First-principles data

Within PBEsol, the asymmetric 53° grain boundary (12 -10 -2 3)/(-4 -6 10 13) in hcp Ru with interstitial C (MLIP stability rank 24/123 (rank 1 most stable), solute coverage 0.77 atoms/nm²) (remark: not checked against measurements) is found to have a segregation energy from its most stable site in bulk Ru (negative if bound) of -0.79 eV.